formula; symmetry; method; mean first-shell distance ⟨R⟩ for the Br site [angstrom]
Br8 C10; P2_1/c, monoclinic; HSE06+D3; 1.874
C9H3Br2NO2S; C2/c, monoclinic; r2SCAN+D3(BJ); 1.891
C10H10Br4N2Zn; P2_1/c, monoclinic; r2SCAN+D3(BJ); 2.538
Ba1 Br6 Te1; C2/m, monoclinic; PBEsol; 2.712
Br1 Ga1 N1; C2/m, monoclinic; rVV10; 2.877
Au1 Br3; P2_1/c, monoclinic; rev-vdW-DF2; 2.480
Br3 C1 F3 Si1; C2/m, monoclinic; HSE06+D3; 2.177
C18H10Br2N2O4; P21/c; rVV10; 1.906
Br4 Ge1; C2/c, monoclinic; HSE06+D3; 2.277